Q: What does DFT-r2SCAN give for TaRuPd<sub>4</sub> in F-43m?
A: The heat of formation is 0.14 eV/atom.

Q: What does BLYP give for Nb<sub>4</sub>Au in Fmmm (+2.4% uniaxial strain along [001])?
A: The mean density of states in a window of roughly ±0.2 eV centred on E<sub>F</sub> is 0.873 states/eV per atom.